DFT results

DFT-r2SCAN gives ordered BeAg2Si0.5Ge0.5Se4 [Amm2] a calculated minimum direct band gap of 0.445 eV.